First-principles data

| Formula | Space group | Case | Method | Result |
|---|---|---|---|---|
| monoclinic HfO2 | P21/c | Ba on Hf's site next to C on O's site | r2SCAN | metastable transition level above valence band (+3/+2) 0.83 eV; metastable transition level above valence band (+1/0) 2.71 eV; metastable transition level above valence band (-3/-4) 3.40 eV |
| rhombohedral LaAlO3 | R-3c | Si on Al's site next to interstitial H | HSE06 | metastable transition level above valence band (+1/0) 2.99 eV; metastable transition level below conduction band (+1/0) 2.47 eV |